{"compound": "Mn2AlCr3Se8", "space_group": "R-3m", "method": "r2SCAN shifted to the HSE06 gap", "calculated absorption onset relative to the band gap [eV]": 0.79, "photon energy at which the direct absorption coefficient reaches 10 μm⁻¹ [eV]": 2.26, "direct-transition absorption coefficient α(589 nm) [per μm]": 4.8, "ideal PCE at 0.5 μm absorber thickness (direct transitions only) [%]": 12.2}
{"compound": "Ba2HfMgS5", "space_group": "No. 36", "method": "r2SCAN+rVV10 shifted to the HSE06 gap", "calculated absorption onset relative to the band gap [eV]": 0.54, "photon energy at which the direct absorption coefficient reaches 10 μm⁻¹ [eV]": 3.69, "direct-transition absorption coefficient α(589 nm) [per μm]": 0.00, "ideal PCE at 0.5 μm absorber thickness (direct transitions only) [%]": 8.9}
{"compound": "Ag2K2PuSe4", "space_group": "No. 12", "method": "r2SCAN+rVV10 shifted to the HSE06 gap", "calculated absorption onset relative to the band gap [eV]": 0.38, "photon energy at which the direct absorption coefficient reaches 10 μm⁻¹ [eV]": 1.24, "direct-transition absorption coefficient α(589 nm) [per μm]": 6.7, "ideal PCE at 0.5 μm absorber thickness (direct transitions only) [%]": 19.7}
{"compound": "K2PuSmTe4", "space_group": "No. 10", "method": "r2SCAN+rVV10 shifted to the HSE06 gap", "remark": "4f levels left out", "calculated absorption onset relative to the band gap [eV]": 0.11, "photon energy at which the direct absorption coefficient reaches 10 μm⁻¹ [eV]": 2.67, "direct-transition absorption coefficient α(589 nm) [per μm]": 1.6, "ideal PCE at 0.5 μm absorber thickness (direct transitions only) [%]": 20.1}
{"compound": "Ge3H", "space_group": "No. 166", "method": "r2SCAN+rVV10 shifted to the HSE06 gap", "calculated absorption onset relative to the band gap [eV]": 0.89, "photon energy at which the direct absorption coefficient reaches 10 μm⁻¹ [eV]": 2.11, "direct-transition absorption coefficient α(589 nm) [per μm]": 9.6, "ideal PCE at 0.5 μm absorber thickness (direct transitions only) [%]": 12.8}
{"compound": "TlLuMnSe3", "space_group": "Cmcm", "method": "r2SCAN+rVV10 shifted to the HSE06 gap", "calculated absorption onset relative to the band gap [eV]": 0.22, "photon energy at which the direct absorption coefficient reaches 10 μm⁻¹ [eV]": 3.00, "direct-transition absorption coefficient α(589 nm) [per μm]": 0.00, "ideal PCE at 0.5 μm absorber thickness (direct transitions only) [%]": 9.0}
{"compound": "Cs2Pb2S3", "space_group": "P21/c", "method": "r2SCAN shifted to the HSE06 gap+SOC", "calculated absorption onset relative to the band gap [eV]": 0.63, "photon energy at which the direct absorption coefficient reaches 10 μm⁻¹ [eV]": 2.35, "direct-transition absorption coefficient α(589 nm) [per μm]": 3.5, "ideal PCE at 0.5 μm absorber thickness (direct transitions only) [%]": 14.4}
{"compound": "BaPbSeTe", "space_group": "No. 123", "method": "r2SCAN shifted to the HSE06 gap+SOC", "calculated absorption onset relative to the band gap [eV]": 0.14, "photon energy at which the direct absorption coefficient reaches 10 μm⁻¹ [eV]": 1.30, "direct-transition absorption coefficient α(589 nm) [per μm]": 56, "ideal PCE at 0.5 μm absorber thickness (direct transitions only) [%]": 11.7}
{"compound": "CuLa2O6Pt", "space_group": "No. 14", "method": "r2SCAN shifted to the HSE06 gap", "calculated absorption onset relative to the band gap [eV]": 0.05, "photon energy at which the direct absorption coefficient reaches 10 μm⁻¹ [eV]": 2.33, "direct-transition absorption coefficient α(589 nm) [per μm]": 0.00, "ideal PCE at 0.5 μm absorber thickness (direct transitions only) [%]": 17.5}
{"compound": "Cu2O3Sr", "space_group": "No. 65", "method": "r2SCAN shifted to the HSE06 gap", "calculated absorption onset relative to the band gap [eV]": 0.32, "photon energy at which the direct absorption coefficient reaches 10 μm⁻¹ [eV]": 3.62, "direct-transition absorption coefficient α(589 nm) [per μm]": 0.00, "ideal PCE at 0.5 μm absorber thickness (direct transitions only) [%]": 1.0}
{"compound": "CoIrNb2Sn2", "space_group": "No. 6", "method": "r2SCAN shifted to the HSE06 gap", "calculated absorption onset relative to the band gap [eV]": 0.39, "photon energy at which the direct absorption coefficient reaches 10 μm⁻¹ [eV]": 2.11, "direct-transition absorption coefficient α(589 nm) [per μm]": 9.9, "ideal PCE at 0.5 μm absorber thickness (direct transitions only) [%]": 22.2}
{"compound": "Cs2S4VZn", "space_group": "No. 70", "method": "r2SCAN+rVV10 shifted to the HSE06 gap", "calculated absorption onset relative to the band gap [eV]": 0.04, "photon energy at which the direct absorption coefficient reaches 10 μm⁻¹ [eV]": 2.78, "direct-transition absorption coefficient α(589 nm) [per μm]": 0.00, "ideal PCE at 0.5 μm absorber thickness (direct transitions only) [%]": 9.7}
{"compound": "H5OsSc", "space_group": "No. 63", "method": "r2SCAN shifted to the HSE06 gap", "calculated absorption onset relative to the band gap [eV]": 0.14, "photon energy at which the direct absorption coefficient reaches 10 μm⁻¹ [eV]": 2.39, "direct-transition absorption coefficient α(589 nm) [per μm]": 0.00, "ideal PCE at 0.5 μm absorber thickness (direct transitions only) [%]": 15.1}
{"compound": "AsS4SrTl", "space_group": "No. 11", "method": "r2SCAN+rVV10 shifted to the HSE06 gap", "calculated absorption onset relative to the band gap [eV]": 0.56, "photon energy at which the direct absorption coefficient reaches 10 μm⁻¹ [eV]": 3.53, "direct-transition absorption coefficient α(589 nm) [per μm]": 0.00, "ideal PCE at 0.5 μm absorber thickness (direct transitions only) [%]": 3.5}
{"compound": "Cu2FeGeS4", "space_group": "No. 82", "method": "r2SCAN shifted to the HSE06 gap", "calculated absorption onset relative to the band gap [eV]": 0.01, "photon energy at which the direct absorption coefficient reaches 10 μm⁻¹ [eV]": 2.45, "direct-transition absorption coefficient α(589 nm) [per μm]": 3.8, "ideal PCE at 0.5 μm absorber thickness (direct transitions only) [%]": 23.8}
{"compound": "Ag4F6Zn", "space_group": "No. 128", "method": "r2SCAN shifted to the HSE06 gap", "calculated absorption onset relative to the band gap [eV]": 0.96, "photon energy at which the direct absorption coefficient reaches 10 μm⁻¹ [eV]": 4.89, "direct-transition absorption coefficient α(589 nm) [per μm]": 0.00, "ideal PCE at 0.5 μm absorber thickness (direct transitions only) [%]": 1.8}
{"compound": "CaN", "space_group": "No. 12", "method": "r2SCAN shifted to the HSE06 gap", "calculated absorption onset relative to the band gap [eV]": 0.01, "photon energy at which the direct absorption coefficient reaches 10 μm⁻¹ [eV]": 1.49, "direct-transition absorption coefficient α(589 nm) [per μm]": 22, "ideal PCE at 0.5 μm absorber thickness (direct transitions only) [%]": 32.6}
{"compound": "Ba4O12Ru3Ta", "space_group": "No. 166", "method": "r2SCAN shifted to the HSE06 gap", "calculated absorption onset relative to the band gap [eV]": 0.02, "photon energy at which the direct absorption coefficient reaches 10 μm⁻¹ [eV]": 1.66, "direct-transition absorption coefficient α(589 nm) [per μm]": 19, "ideal PCE at 0.5 μm absorber thickness (direct transitions only) [%]": 29.8}
{"compound": "InO12Pu3Tl2", "space_group": "No. 5", "method": "r2SCAN shifted to the HSE06 gap", "calculated absorption onset relative to the band gap [eV]": 0.03, "photon energy at which the direct absorption coefficient reaches 10 μm⁻¹ [eV]": 2.22, "direct-transition absorption coefficient α(589 nm) [per μm]": 0.00, "ideal PCE at 0.5 μm absorber thickness (direct transitions only) [%]": 19.4}
{"compound": "K4La3NpTe8", "space_group": "No. 166", "method": "r2SCAN+rVV10 shifted to the HSE06 gap", "calculated absorption onset relative to the band gap [eV]": 0.18, "photon energy at which the direct absorption coefficient reaches 10 μm⁻¹ [eV]": 2.73, "direct-transition absorption coefficient α(589 nm) [per μm]": 1.9, "ideal PCE at 0.5 μm absorber thickness (direct transitions only) [%]": 22.5}
{"compound": "AlKTe2", "space_group": "No. 140", "method": "r2SCAN+rVV10 shifted to the HSE06 gap", "calculated absorption onset relative to the band gap [eV]": 0.80, "photon energy at which the direct absorption coefficient reaches 10 μm⁻¹ [eV]": 3.62, "direct-transition absorption coefficient α(589 nm) [per μm]": 0.00, "ideal PCE at 0.5 μm absorber thickness (direct transitions only) [%]": 2.1}
{"compound": "beta-O2Re", "method": "r2SCAN shifted to the HSE06 gap", "calculated absorption onset relative to the band gap [eV]": 0.43, "photon energy at which the direct absorption coefficient reaches 10 μm⁻¹ [eV]": 1.54, "direct-transition absorption coefficient α(589 nm) [per μm]": 44, "ideal PCE at 0.5 μm absorber thickness (direct transitions only) [%]": 20.5}
{"compound": "CsCeS3", "space_group": "C2/m", "method": "r2SCAN+rVV10 shifted to the HSE06 gap", "calculated absorption onset relative to the band gap [eV]": 0.12, "photon energy at which the direct absorption coefficient reaches 10 μm⁻¹ [eV]": 1.50, "direct-transition absorption coefficient α(589 nm) [per μm]": 13, "ideal PCE at 0.5 μm absorber thickness (direct transitions only) [%]": 29.9}
{"compound": "CeCl6Co", "space_group": "No. 2", "method": "r2SCAN+U+rVV10 shifted to the HSE06 gap", "calculated absorption onset relative to the band gap [eV]": 0.12, "photon energy at which the direct absorption coefficient reaches 10 μm⁻¹ [eV]": 3.01, "direct-transition absorption coefficient α(589 nm) [per μm]": 0.00, "ideal PCE at 0.5 μm absorber thickness (direct transitions only) [%]": 8.6}